Calculated properties

| compound | symmetry | case | functional | result |
|---|---|---|---|---|
| Cu3TeS3F | R3m | substitutional Se impurity at the Te site (Se_Te), 1 of 4 replaced | r²SCAN | ΔE_sub 0.29 eV |
| AlCo6Ta | P-6m2 | neutral Al-on-Co antisite defect (Al_Co) (site 2 of 2), cell size N_atoms = 24 | HSE06 | density of states N(E) averaged over approximately E_F ± 0.4 eV 0.264 states/eV per atom; spin polarization P close to the Fermi level -8.08 %; total spin magnetic moment of the cell 23.05 μB; highest spin moment of any atom 1.737 μB |